Calculated properties

| crystal | space group | functional | remark | result |
|---|---|---|---|---|
| NaSmTiO4 | P4/nmm | hybrid DFT (HSE06) | 4f levels left out | theoretical min. direct gap 4.29 eV; theoretical band-gap energy (incl. SOC) 4.28 eV |
| Ba1 Cu1 S3 Y1 | Cmcm | hybrid DFT (HSE06) | - | theoretical min. direct gap 2.36 eV |